MACE-MPA-0 (machine-learned potential) predicts that MnWB (P4/mbm) has an elastic stiffness coefficient c44 of 134.4 GPa, a Voigt-Reuss-Hill Poisson ratio ν_VRH of 0.265, a speed of sound (longitudinal, polycrystalline) of 5.482 km s⁻¹, a shear sound speed (polycrystalline) of 3.098 km s⁻¹ and a θD^el of 466.6 K. r²SCAN gives WNi4Al3 (I4/mmm) (cell parameters taken from WRu4Al3) an electronic density of states near the Fermi level (within about 0.2 eV) of 0.550 states/eV per atom. GGA-PBEsol predicts that RuCo2NiAl4 (P4/mmm) has a cell volume per atom of 11.9 Å³/atom. r2SCAN+D3(BJ) predicts that PtS2Cl6 (P-1) (remark: doubtful) has an effective mass of electrons of 0.83 m₀. LDA predicts that CoPtAl2 (P21) has a magnetic moment per atom of 0.00 μB per atom. evGW@r2SCAN predicts that FeGaI6 (Cm) (at 1 GPa) has a calculated band gap Eg of 4.08 eV. HSE06+D3(BJ) predicts that bismuth selenochloride (P21/m) has an E_onset (α = 10 μm⁻¹) of 3.183 eV, a reflectance R at λ = 589 nm of 24.71 %, a n(589 nm) of 2.977, an imaginary part of the refractive index at 589 nm of 0.000, a n(193 nm) of 1.016 and an imaginary part of the refractive index at 193 nm of 2.408. r²SCAN predicts that CrV2ZnN (P4/mmm) (remark: doubtful; without LO-TO splitting) has a highest optical phonon frequency at Γ of 703 cm-1. r2SCAN+rVV10 gives Sb3Te4 (R-3m) (at p = 4.5 GPa) an electronic density of states near the Fermi level (within about 0.2 eV) of 0.438 states/eV per atom. GGA-PBEsol predicts that Ba2Au6Tl5In (Pm) has a cell volume per atom of 25.0 Å³/atom. LDA predicts that Fe3Pt2Ni (P3m1) has a magnetic moment per atom of 1.58 μB per atom. SevenNet-0 (machine-learned potential) predicts that Ca4Sb2S (I-42d) has a cell volume per atom of 28.9 Å³/atom.